formula; space group; system; method; result
Sc2RuZn3; R-3m; (21-31) surface; r2SCAN+rVV10; work function 3.68 eV
inverse spinel Mg2SnO4; Imma; (001) surface; r2SCAN; surface energy 1.40 J/m²
orthorhombic CsBiZnTe3; Cmcm; neutral point defect V_Te, Te-rich growth conditions; r2SCAN+rVV10; formation energy 1.71 eV
monoclinic Dy2NiIr; P2_1/m; -; r2SCAN; formation energy -0.72 eV per atom
rhombohedral NbTeS; R3m; -; r2SCAN+rVV10; volume 23.3 Å³ per atom
triclinic MgZn15Ga8O16N8; P1; -; B3LYP; magnetic moment 0.00 μB per atom
monoclinic Gd2SCl4; C2/c; -; r2SCAN; "shear modulus 22 GPa; Young's modulus 59 GPa"
trigonal VMoC; P3m1; temperature: 1600; PET-MAD, by classical dynamics at 300 K; linear thermal expansion at 300 K in dynamics under a universal potential 6.3 10⁻⁶/K